First-principles data

crystal; space group; system; method; result
ZnFe₂Se₄; C2/m, #12; -; DFT (PBEsol); minimum optical phonon frequency ω_min at the Γ point (imaginary modes negative) 74.07 1/cm
LiHTe; Pmc2₁, #26; +2.25% (100) biaxial strain, out-of-plane dimension fixed; rev-vdW-DF2; "directionally averaged hole effective mass (harmonic mean) 0.519 m0; total energy per atom referenced to zero strain 2.602 meV per atom; average in-plane stress (σ_xx + σ_yy)/2 (tensile > 0) 0.774 GPa"
Au₂AgSb; P4/mmm, #123; at the lattice parameters of Pd₂AgSb; DFT (r2SCAN); "average nearest-neighbor distance 2.820 Å; avg. NN distance at the Au site (8 neighbors) 2.820 Å"
Ga₅N₂P₃; R3m, #160; -; PET-OMat-S (machine-learned potential); formation energy from the elements -0.24 eV atom⁻¹